| Formula | Space group | Case | Method | Remark | Result |
|---|---|---|---|---|---|
| trigonal NaRbTeBr6 | P312 | (11-20) surface plane, 11.0 Å thin film | DFT (PBEsol) | - | electron affinity χ 5.15 eV |
| trigonal ordered Hf0.5Zr0.25Ti0.25S2 | P3m1 | neutral Vac_S (site 2 of 8), supercell size: 36 atoms, reference: pure elements | rVV10 | doubtful | defect formation energy 4.04 eV |
| SrAg3Ga2 | C2/m | (110) surface, 8.2 Å film | HSE06 hybrid DFT | - | work function 3.23 eV |
| triclinic barium iridium oxide (BaIrO5) | P-1 | - | MS-PBEl | - | density of electronic states g(E) within roughly 0.4 eV on either side of the Fermi level 0.596 states/eV per atom |
| rhombohedral magnesium titanium indium sulfide (Mg2TiIn3S8) | R-3m | Al_Mg, substitution level 1/4 | DFT (PBEsol) | - | density of electronic states g(E) within roughly 0.4 eV on either side of the Fermi level 0.285 states/eV per atom; spin polarization near the Fermi level 61.21 %; net magnetic moment of the simulation cell (spin only) 2.679 μ_B; maximum atom-resolved spin moment 0.929 μ_B |
| cubic zirconium sulfide (ZrS2) | Fd-3m | (001) surface plane, 5.1 Å thin film | MS-B86bl | - | electron affinity χ 4.37 eV |
| orthorhombic Al2GeO5 | Cmcm | - | DFT-LDA | doubtful: it includes the strain energy of another functional's geometry | formation energy -2.83 eV atom⁻¹ |
| orthorhombic calcium niobium nickel arsenide (Ca2NbNi3As4) | C222 | Sc_Ca, substitution level 1/6 | HSE06 hybrid DFT | - | density of electronic states g(E) within roughly 0.4 eV on either side of the Fermi level 0.353 states/eV per atom |
| orthorhombic sodium silver chloride (Na2AgCl3) | Immm | - | PET-MAD-S 1.6 (machine-learned potential) | without LO-TO splitting | ω_max(Γ) 192 cm^-1 |
| CuAsF5 | C2/c | sheet, 2 layers | r2SCAN+D4 | not the ground state | electron affinity χ 6.92 eV |
| orthorhombic SnCdCu2S2Se2 | Fmm2 | Bi_Sn, substitution level 1/4 | optB86b-vdW | doubtful | net magnetic moment of the simulation cell (spin only) 0.011 μ_B; maximum atom-resolved spin moment 0.001 μ_B |
| trigonal CoAs2O6 | P-31m | - | SevenNet-l3i5 (machine-learned potential) | not the ground state | mean atomic volume 10.3 Å3/atom |